{"compound": "strontium calcium magnesium silicide (SrCaMgSi7)", "space_group": "P-4m2", "method": "r²SCAN", "E_form [eV per atom]": -0.08}
{"compound": "barium scandium aluminum oxide (Ba3ScAlO6)", "space_group": "Cmcm", "method": "HSE06", "mean atomic volume [A^3/atom]": 15.6}
{"compound": "MgZr3C", "space_group": "Pm-3m", "method": "PBEsol", "DOS near EF (about ±0.2 eV) [states/eV per atom]": 0.565, "Voigt–Reuss–Hill shear modulus [GPa]": 86.66, "VRH Young's modulus [GPa]": 211.7, "stiffness matrix element C11 [GPa]": 270.3, "stiffness matrix element C12 [GPa]": 55.03, "stiffness matrix element C44 [GPa]": 74.93}
{"compound": "lanthanum iron iridium germanide (La2FeIr4Ge3)", "space_group": "P-4m2", "method": "r²SCAN", "remark": "not the ground state", "DOS near EF (about ±0.2 eV) [states/eV per atom]": 0.624, "spin polarisation of the electronic states near the Fermi level [%]": -28.67, "Voigt–Reuss–Hill shear modulus [GPa]": 56.92, "VRH Young's modulus [GPa]": 152.7, "stiffness matrix element C11 [GPa]": 226.4, "stiffness matrix element C12 [GPa]": 126.8}
{"compound": "MnHg3Se4", "space_group": "P-43m", "system": "+1% biaxial strain in the (111) plane", "method": "PBEsol", "average in-plane normal stress (+ tensile, − compressive) [GPa]": 0.805}
{"compound": "β-cobalt pyrophosphate", "system": "parallel spins", "method": "PBEsol", "magnetic moment per atom [Bohr magnetons per atom]": 0.55}
{"compound": "Li2CP2", "space_group": "I4/mmm", "method": "TPSS", "remark": "doubtful", "electron effective mass m* [m_0]": 0.30}
{"compound": "indium gallium titanium phosphide (InGa2TiP4)", "space_group": "P-42m", "method": "HSE06", "remark": "doubtful: it includes the strain energy of another functional's geometry", "E_form [eV per atom]": -0.45}
{"compound": "HfPdNiAl", "space_group": "F-43m", "method": "MACE-MPA-0 (machine-learned potential)", "compression modulus [GPa]": 149}
{"compound": "Mn-Fe-Au-Pd compound MnFeAu4Pd3", "space_group": "P-1", "system": "P-1 atomic arrangement with 100% mixed pairs", "method": "PBEsol", "DOS near EF (about ±0.4 eV) [states/eV per atom]": 0.567, "spin polarisation of the electronic states near the Fermi level [%]": -43.38, "maximum atom-resolved spin moment [Bohr magnetons]": 3.942, "energy per atom referenced to the Cm atomic arrangement [meV atom⁻¹]": -0.731}
{"compound": "cesium potassium antimonide (Cs3K3Sb2)", "space_group": "R-3m", "method": "MACE-MPA-0 (machine-learned potential)", "stiffness matrix element C44 [GPa]": 1.55, "Hill-averaged Poisson ratio": 0.366, "aggregate compressional wave velocity VP [km/s]": 1.905, "shear sound speed (polycrystalline) [km/s]": 0.876, "θD from the mean sound velocity [K]": 75.84}
{"compound": "Cr-Rh-Zn compound CrRh12Zn3", "space_group": "P4/mmm", "method": "PBEsol", "compression modulus [GPa]": 249}
{"compound": "TaV2", "space_group": "Fd-3m", "system": "on the lattice of TaMo2", "method": "LDA", "DOS near EF (about ±0.2 eV) [states/eV per atom]": 1.923}
{"compound": "ZrSr2O2Te2", "space_group": "I4/mmm", "method": "CAM-B3LYP", "lowest photon energy hν with α ≥ 10 μm⁻¹ [eV]": 4.558, "reflectivity R(λ = 589 nm) [%]": 15.08, "index of refraction n for 589 nm light": 2.269, "imaginary part of the refractive index at 589 nm": 0.000, "index of refraction n for 193 nm light": 2.524, "imaginary part of the refractive index at 193 nm": 0.800}
{"compound": "P2TeSeS", "space_group": "C2/m", "method": "rev-vdW-DF2", "theoretical density [g/cm^3]": 4.275, "mean distance to the closest neighbouring atom [angstrom]": 2.322, "a [angstrom]": 19.94, "b-axis length [angstrom]": 3.705, "lattice constant c [angstrom]": 6.487, "angle between the a and c axes of the conventional cell [degrees]": 103.0}
{"compound": "InCoS2", "space_group": "R-3m", "method": "mBEEF", "E_form [eV per atom]": -0.42}